1. In2GaB3Al2P8 [Pm]: SCAN (remark: doubtful: it includes the strain energy of another functional's geometry) mixing energy relative to InGa2AlP4 and InB2AlP4 in the Amm2 structure 27.75 meV/atom
2. InGaBAlP4 [Pm]: SCAN (remark: doubtful: it includes the strain energy of another functional's geometry) mixing energy relative to InGa2AlP4 and InB2AlP4 in the Amm2 structure 22.88 meV/atom